Simulation summary

cubic Ir2MnHf [No. 225], (110)-oriented surface, film 8.9 angstroms in thickness / r²SCAN+rVV10 / density of states within about 0.2 eV of the Fermi level: 0.546 states/eV per atom / spin polarisation near the Fermi level: -1.83 % / largest spin moment on one atom: 4.215 μB
Ni5Al [Pmmn], (001) surface, 9.9 Å film / GGA-PBEsol / density of states within about 0.2 eV of the Fermi level: 1.294 states/eV per atom / spin polarisation near the Fermi level: -48.12 % / largest spin moment on one atom: 0.520 μB
hexagonal InTi2N [No. 194], (10-10)-oriented surface, film 13.2 angstroms in thickness / GGA-PBEsol / density of states within about 0.2 eV of the Fermi level: 0.824 states/eV per atom
tetragonal Pd4Te [No. 114], (001)-oriented surface, film 11.5 angstroms in thickness / rVV10 / density of states within about 0.2 eV of the Fermi level: 0.678 states/eV per atom
hexagonal PtTi6Te2 [No. 189] / HSE06 / density of states within about 0.2 eV of the Fermi level: 0.405 states/eV per atom
BaRh2Si2 [P21/c], (010) surface, 13.3 Å film / r²SCAN / density of states within about 0.2 eV of the Fermi level: 0.387 states/eV per atom
MnNi3Ga [C2/c], (010) surface, 12.9 Å film / GGA-PBEsol / density of states within about 0.2 eV of the Fermi level: 0.760 states/eV per atom / spin polarisation near the Fermi level: -17.78 % / largest spin moment on one atom: 3.133 μB
TiAu2Zn2 [Cmcm], (001) surface, 8.6 Å film / rev-vdW-DF2 / density of states within about 0.2 eV of the Fermi level: 0.668 states/eV per atom